* hcp Nb (space group P6_3/mmc, no. 194): GGA-PBE density 8.285 g/cm3, average nearest-neighbor distance 2.868 Å, unit-cell parameter a 2.868 Å, c 5.229 Å, minimum Nb–neighbor distance d_min 2.868 Å [observed: Nb (Im-3m): density = 8.57 g/cm³ (at STP)]